First-principles data

sublimation 1/2 Rh2(C11H19N2)4(s) → RhC22H38N4(g) (C11H19N2 has SMILES CC(C)(C)c1cc(C(C)(C)C)[n-]n1), C2/c molecular crystal with 2 formula units in the primitive unit cell by PBE0-D4//rev-vdW-DF2 (remark: the same calculation in rev-vdW-DF2 missed its lab check on differences between like compounds) => ΔE_sub (static, no vibrations) 308.8 kJ/mol, molar sublimation enthalpy Δ_subH_m(298 K) 303.2 kJ/mol
Ge(100)-(2×1) surface made up of H–Ge–Ge–OH dimers with all OH groups on one side of the row, band of the Hf-N stretch of N bonded to two C and Hf (mixed with the rock of CH3 bonded to N; 2 modes per cell) at the reacting site after the step O-H* + Hf(NMe2)4 → O-Hf(NMe2)3* + HNMe2, 1.3 nm² supercell by r2SCAN+rVV10 (remark: the product may have lower forms) => mean length of the bonds involved in the stretch 2.046 Å, Cartesian interatomic force constant along the bond 17.3 eV/Å², fraction of the band's vibrational character from the assigned motion 44 %
cyclo[CH₂CH₂CH₂CHCH](ads) → cyclo[CH₂CH₂CHCHCH](ads) + H(ads) on the mixed Ru/Si-terminated (110) surface of CsCl-structured RuSi by RPBE//rev-vdW-DF2 (remark: the reactant is unbound in this method, so this means little) => barrier height from the adsorbed reactant to the transition state 1.10 eV
HfO₂, tetragonal, S.G. P42/nmc, 6.25% of cation sites occupied by Ce, on a (001) polar-phase template at -2% epitaxial strain, in its own energetically favored orientation, one Hf₃₀Ce₂O₆₄ quasirandom configuration by LDA (remark: the same calculation in r2SCAN+rVV10 missed its lab check; functionals disagree widely) => average low-frequency dielectric constant at constant strain 45.4, out-of-plane static permittivity at constant strain, with the four-fold axis perpendicular to the film 20.0, smallest eigenvalue of the static ε_r tensor at zero strain change 20.0, intermediate principal value of the clamped static dielectric tensor 54.6, maximum principal static dielectric constant, strain-clamped 61.7